Crystal  Case  Theory  Remark  Anharmonic frequency (Morse estimate) [cm-1]
amorphous InGaZnO$_{4}$ with a surface OH density of 6.9 nm⁻²  band of the O-H stretch of hydrogen-bonded OH bonded to two Zn (one mode per cell) at the reacting site after the step O-H* + WF6 → O-WF5* + HF, cell covering 1.2 square nanometres  r2SCAN+rVV10  such values missed their lab check in r2SCAN+rVV10; one small patch, and a learned potential made the glass; the product may have lower forms; rough for a hydrogen-bonded group  3499
β-Si3N4(0001) with 6.0 NH2 and 6.0 NH per nm²  band of the N-H stretch of hydrogen-bonded NH bonded to two Si (one mode per cell) at the reacting site after the step N-H* + HfBr4 → N-HfBr3* + HBr, 1.5 nm² cell  r2SCAN+rVV10  such values missed their lab check in r2SCAN+rVV10; the product may have lower forms; rough for a hydrogen-bonded group  2876
Ge(100)-2×1 saturated with one SH and one H per dimer (SH groups aligned on one side of the row)  band of the S-H stretch of weakly hydrogen-bonded SH bonded to Ge (the higher in wavenumber of 2 such; one mode per cell) at the reacting site after the step S-H* + Hf(NMe2)4 → S-Hf(NMe2)3* + HNMe2, cell covering 1.3 square nanometres  r2SCAN+rVV10  the product may have lower forms; rough for a hydrogen-bonded group  2491
hydroxylated α-cristobalite SiO$_{2}$(101) (single silanols, 4.9 OH/nm²)  band of the O-H stretch of weakly hydrogen-bonded OH bonded to Si (the lower in wavenumber of 2 such; 2 modes per cell) at the reacting site before the step O-H* + HfCp2Me2 → O-Hf(C5H5)2Me* + CH4, cell covering 1.6 square nanometres  r2SCAN+rVV10  such values missed their lab check in r2SCAN+rVV10; rough for a hydrogen-bonded group  3499
AlN(10-10), with one OH on each top Al and one H on each top N  band of the O-H stretch of weakly hydrogen-bonded OH bonded to Al (one mode per cell) at the reacting site after the step O-H* + Hf(NMe2)4 → O-Hf(NMe2)3* + HNMe2, 0.9 nm² cell  r2SCAN+rVV10  noisy force constants; the product may have lower forms; rough for a hydrogen-bonded group  3612